Calculations on a recoiling S atom in MoS2 (2H polytype, bonded to 3 Mo, 150-atom cell at 0 K, at r2SCAN+rVV10's lattice, kicked along [0.8 -1 0.2 -0.14], 60° from pointing at a bonded neighbour, on a line that passes 1.4 Å from the S atom 2.8 Å ahead) with r2SCAN molecular dynamics (remark: not checked against measurements) yield a threshold displacement energy (for any lasting damage) of 12.5 eV and a threshold displacement energy (for a Frenkel pair, not necessarily of the struck atom) of 12.5 eV.
Calculations on the Al PKA in AlF3 (α-AlF3, 6-fold F-coordinated knock-on atom, 176-atom supercell, 0 K, kick direction about 3° from [0001], 52° from the nearest bond, impact parameter 1.4 Å to the F atom 1.1 Å ahead) with r2SCAN molecular dynamics (remark: not checked against measurements) yield a threshold displacement energy (for any lasting damage) of 8.69 eV and a threshold displacement energy (for a Frenkel pair, not necessarily of the struck atom) of 8.69 eV.